Calculated properties

We ran HSE06 hybrid DFT on a Te self-interstitial in TlLuTe₂ (space group R3̄m, rhombohedral) (remark: further charges may be stable) and found that its transition level ε(0/2-) measured from the VBM is 0.67 eV and its transition level ε(0/2-) measured down from the CBM is 0.29 eV.
When Sr4PS2 (space group Cmcm) is calculated with r2SCAN+rVV10, the E_form is -1.81 eV per atom.
When InGaP₂S₈ (space group P222, orthorhombic) is calculated with r2SCAN+rVV10 and r2SCAN, the polaronic binding energy of a conduction electron is 109 meV and the polaron effective mass m*p (electron) is 8.8 m_0.
When CaAuGaAl (space group C2/m, monoclinic) is calculated with r2SCAN meta-GGA, the zz component of the Au electric-field-gradient tensor in its principal axis system is -8.19 ×10²¹ V/m² and the ηQ(Au) is 0.74.
We ran r2SCAN meta-GGA on Y₃Au₂Al₇ (space group Cmmm, orthorhombic) and found that its zz component of the Au electric-field-gradient tensor in its principal axis system is 2.95 ×10²¹ V/m², its ηQ(Au) is 0.67, its absolute value of the nuclear quadrupole coupling constant of gold is 39.0 MHz and its highest ν_NQR(Au) is 20.9 MHz.
When NiRhPt₂ (space group I4/mmm, tetragonal) is calculated with r2SCAN + SOC, the magneto-crystalline anisotropy energy density K_MCA is 7.39 MJ/m³, the MCA energy is 1.3 meV per magnetic atom, the μ₀H_K is 35 T, the magnetic hardness parameter is 5.72 and the BH_max limit is 57 kJ/m³.
When SrAuAl3 (space group I4mm) is calculated with r2SCAN meta-GGA, the absolute value of the nuclear quadrupole coupling constant of gold is 96.1 MHz and the highest ν_NQR(Au) is 48.1 MHz.
We ran r2SCAN+rVV10 shifted to the HSE06 gap on Cs₆I₅ (space group C2/m, monoclinic) and found that its n∞ is 1.98, its ε_inf is 3.93, its refractive index at 589 nm is 1.46, its double refraction at long wavelengths is 0.035, its optical birefringence at 589 nm is 0.034 and its lowest photon energy with direct absorption coefficient α_dir ≥ 1 μm⁻¹ is 0.74 eV.
We ran r2SCAN meta-GGA on Sr₂Zn (space group I4/mmm, tetragonal) and found that its DOS at EF is 0.48 per eV per atom and its unrenormalized Sommerfeld coefficient γ0 is 3.39 mJ/(mol K²).
When Sc₄Mg₃Pt (space group P4/mmm, tetragonal) is calculated with r2SCAN meta-GGA, the TN is 63 K, the maximum spin wave speed c_max is 18 km s⁻¹ and the velocity of the slowest spin waves is 9.2 km s⁻¹.
When a Ba self-interstitial in tetragonal BaTiO₃ (space group P4mm, tetragonal) (at the allowed chemical potentials that minimize its formation energy) is calculated with r2SCAN with HSE06 band edges (remark: By its imaginary polar vibration the perfect crystal would distort at 0 K, and these numbers are for the undistorted form), the energy of defect formation with the Fermi level at the gap centre is 5.46 eV.
We ran r2SCAN meta-GGA on Na₃B₃O₅(OH)₂ (space group Pnma, orthorhombic) (300 K) and found that its frequency at 50% cumulative lattice thermal conductivity is 67 cm^-1.
We ran r2SCAN + SOC on Y₂MgMnO₆ (space group C2/m, monoclinic) and found that its Mn orbital magnetic moment (spin quantization axis along [0.03 1 0.20]) is -0.015 μB and its Mn orbital magnetic moment (spin quantization axis along [0.73 −0.10 1]) is -0.014 μB.
When Pt₂AuIn (space group Pmmm, orthorhombic) is calculated with r2SCAN meta-GGA, the zz component of the Pt electric-field-gradient tensor in its principal axis system is 9.87 ×10²¹ V/m², the ηQ(Pt) is 0.70, the zz component of the Au electric-field-gradient tensor in its principal axis system is 8.31 ×10²¹ V/m², the ηQ(Au) is 0.62, the absolute value of the nuclear quadrupole coupling constant of gold is 110 MHz and the highest ν_NQR(Au) is 58.3 MHz.
We ran r2SCAN + SOC on KHC₃O₂ (space group P2₁/c, monoclinic) (remark: The holes are so heavy that they may hop rather than move in bands, which the calculation assumes) and found that its undoped Seebeck coefficient α at 900 K (scattering rate ∝ DOS) is -435 μV K⁻¹.
We ran r2SCAN meta-GGA on ScAg₃Au (space group Cm, monoclinic) and found that its zz component of the Au electric-field-gradient tensor in its principal axis system is -9.73 ×10²¹ V/m² and its ηQ(Au) is 0.13.
We ran r2SCAN meta-GGA on Cd₂Ru(CN)₆ (space group P3̄1m, trigonal) (300 K) and found that its single-grain lattice thermal conductivity κl (a axis, 100 nm grain) is 1.8 W m⁻¹ K⁻¹, its lattice thermal conductivity along the b axis within a single 100 nm grain is 1.8 W m⁻¹ K⁻¹ and its intragrain lattice thermal conductivity along c for a grain size of 100 nm is 2.2 W m⁻¹ K⁻¹.
We ran r2SCAN meta-GGA on Sc₂Co₃Pt (space group R3̄m, rhombohedral) and found that its zz component of the Pt electric-field-gradient tensor in its principal axis system is -33.9 ×10²¹ V/m² and its ηQ(Pt) is 0.00.
When K3AgCu2Br8 (space group P-3m1) is calculated with r2SCAN meta-GGA, the ΘCW is -33 K.
We ran r2SCAN+rVV10 on PaSe4Br6 (space group P-1) and found that its E_form is -0.86 eV per atom.
We ran r2SCAN+rVV10 on SmSI(0001) (R3̄m) with a Sb₂TeSe₂(0001) (R3m) overlayer and found that its potential step due to the interface dipole is -0.09 eV.
We ran r2SCAN meta-GGA on Ba₅Ge₂Sb (space group I4/mcm, tetragonal) and found that its E_form is -0.86 eV per atom.
We ran r2SCAN + SOC on Sc2CoP (space group Amm2) and found that its magneto-crystalline anisotropy energy density K_MCA is 0.12 MJ/m³ and its MCA energy is 0.050 meV per magnetic atom.
We ran r2SCAN meta-GGA on MgIn₃Ga₂ (space group C2/m, monoclinic) and found that its E_hull is 78 meV/atom.